Q: What does hybrid DFT (HSE06) give for a Na<sub>2</sub>Li<sub>2</sub>PbSb<sub>2</sub>(10-11) slab (No. 166) (8.4 Å thick film)?
A: The calculated band gap is 0.85 eV.